Simulation summary

C5H5BBrNO2 (P21/c, No. 14) | r²SCAN+rVV10 | formation energy -0.47 eV per atom
ErRhGa (Pnma, No. 62) | r2SCAN | formation energy -0.99 eV per atom
Y2Fe2Ge2C (C2/m, No. 12) | r2SCAN | formation energy -0.58 eV per atom
ThVO4F (C2/m) | r2SCAN | formation energy -3.44 eV per atom
BaHgF4 (C2/c) | r2SCAN | formation energy -2.88 eV per atom
Ti2Fe2CoRhGa2 (P-4m2, No. 115) | r2SCAN | formation energy -0.47 eV per atom
Na5Fe3F14 (P21/c, No. 14) | r²SCAN+U | formation energy -2.83 eV per atom
Sr2EuUO6 (P21/c) | r2SCAN | formation energy -3.40 eV per atom
AgGeS2 (Pmn21, No. 31) | r2SCAN | formation energy -0.20 eV per atom
AgAlS2 (R-3m) | r2SCAN | formation energy -0.85 eV per atom
BaAl2Br8 (P2/c) | r²SCAN+rVV10 | formation energy -1.63 eV per atom
Ag2ZnCl5 (C2/c) | r²SCAN+rVV10 | formation energy -0.86 eV per atom
NaLa2PaO6 (R3) | r2SCAN | formation energy -3.46 eV per atom
ScNbSn (P4/nmm) | r2SCAN | formation energy -0.49 eV per atom
BaSeS3 (P21/m, No. 11) | r²SCAN+rVV10 | formation energy -0.99 eV per atom
Na4SnO4 (P-1, No. 2) | r2SCAN | formation energy -1.71 eV per atom
Ni2RhGe (Fmmm) | r2SCAN | formation energy -0.26 eV per atom
YRu2BC (Cmcm, No. 63) | r2SCAN | formation energy -0.40 eV per atom
Nd(IO3)3 (P21/c, No. 14) | r2SCAN | formation energy -1.05 eV per atom [experimental value: Nd(IO3)3 (phase not stated): formation enthalpy -1389 kJ/mol (298.15 K)]
Li2MgPd4Al (R-3m) | r2SCAN | formation energy -0.71 eV per atom
C7H9N3O2 (P-1, No. 2) | r²SCAN+rVV10 | formation energy -0.21 eV per atom
Sc3MoAl8 (R3m, No. 160) | r2SCAN | formation energy -0.42 eV per atom
CsCrMoF6 (C2/c, No. 15) | r²SCAN+U | formation energy -2.81 eV per atom
LaIrIn4 (Cmcm, No. 63) | r2SCAN | formation energy -0.57 eV per atom
Ca2Pd3Ga5 (Ibam, No. 72) | r2SCAN | formation energy -0.72 eV per atom
LiTa2SbO8 (Cmmm, No. 65) | r2SCAN | formation energy -2.56 eV per atom
BaGa2I6 (R3) | r²SCAN+rVV10 | formation energy -1.03 eV per atom
LaSc5Rh4 (P4/mmm) | r2SCAN | formation energy -0.83 eV per atom
BiTiSe2 (C2/c) | r2SCAN | formation energy -0.90 eV per atom
Cr3NiIr4 (I4/mmm, No. 139) | r2SCAN | formation energy -0.19 eV per atom
CuNpI6 (C2/m, No. 12) | r²SCAN+rVV10 | formation energy -0.70 eV per atom
CuZn2GeSe4 (I-42m, No. 121) | r2SCAN | formation energy -0.47 eV per atom